Simulation summary

Ti3LaO6 (P21/m, #11) / r2SCAN+U / mass per unit volume: 5.19 g/cm³ / energy relative to competing phases: 25 meV atom⁻¹
ZrSi2S6 (P21/c, #14) / r2SCAN+rVV10 / mass per unit volume: 2.73 g/cm³ / energy relative to competing phases: 11 meV atom⁻¹ / cohesion energy: 4.88 eV/atom
SnOHBr (P42/nmc, #137) / r2SCAN+rVV10 / mass per unit volume: 4.19 g/cm³ / energy relative to competing phases: 29 meV atom⁻¹ / cohesion energy: 3.59 eV/atom
Co4ReWB2 (Amm2, #38) / r2SCAN / mass per unit volume: 13.01 g/cm³ / energy relative to competing phases: 94 meV atom⁻¹ / cohesion energy: 5.99 eV/atom / DOS(EF): 0.62 per eV per atom
Eu2Y2Se5 (Cmcm) / r2SCAN / mass per unit volume: 5.76 g/cm³ / energy relative to competing phases: 24 meV atom⁻¹ / cohesion energy: 5.05 eV/atom / DOS(EF): 0.25 per eV per atom
W7Ge (P4/mmm, #123) / r2SCAN / mass per unit volume: 18.01 g/cm³ / cohesion energy: 7.30 eV/atom / DOS(EF): 0.508 per eV per atom
NiW3Ti2 (P4/mmm, #123) / BEEF-vdW / mass per unit volume: 12.70 g/cm³ / energy relative to competing phases: 36 meV atom⁻¹ / DOS(EF): 0.70 per eV per atom
Mn3IrC (Pm-3m) / r2SCAN / mass per unit volume: 10.22 g/cm³ / energy relative to competing phases: 133 meV atom⁻¹ / cohesion energy: 5.04 eV/atom / DOS(EF): 0.48 per eV per atom